Calculated properties

Formula; Symmetry; System; Functional; Work function [eV]
Y3Mg3IrPdCu; P-6; (10-10) surface, ending in Mg over Pd; DFT (r2SCAN); 3.55
YSn2; Cmcm; (001) surface, ending in half a plane of YSn2 over YSn2; DFT (r2SCAN); 4.12
(111)-oriented thiospinel CuIr₂S₄ surface; No. 227; outermost layer a half-occupied layer of Ir, subsurface Cu; DFT (r2SCAN); 4.91
YNi2Al3; P6/mmm; (11-20) surface, ending in Y3Ni2Al over 2 Al; DFT (r2SCAN); 3.42
Ag2ZnF5; Cc; (001) surface, ending in F over Ag; DFT (r2SCAN); 7.16
(0001)-oriented V₅Ga₂C₃ surface; No. 166; outermost layer V, subsurface C; DFT (r2SCAN); 4.61
Mo4O11; Pnma; (011) surface, ending in half a plane of O over MoO; DFT (r2SCAN); 5.86
(001)-oriented Ca₂MnPt₃Ge₄ surface; No. 115; outermost layer a half-occupied layer of Ca, subsurface Ge; DFT (r2SCAN); 2.33